DFT results

non-crystalline In-Zn oxide of metal composition In:Zn = 5:1, O atom (bonded to 4 In; 3.68 Å from the defect) at an O vacancy holding one H (charge -1; as H on metal; the missing O was bonded to 3 In; nearest metals In at 1.8 Å, In at 2.1 Å, In at 2.4 Å, In at 3.4 Å and In at 3.6 Å) by r²SCAN (remark: not checked against measurements; a learned potential made the glass; it may ionize in a larger cell; metals trap two of the electrons, and in HSE06 such forms are almost never as stable as charge +1; without the cell's charged background, about 0.2 eV higher per unit of positive charge; with the core hole its sign may differ) => initial-state O 1s binding-energy shift (relative to its element's mean in the defect-free film) 0.01 eV, initial-state O 1s binding-energy shift (relative to the same atom without the defect) -0.15 eV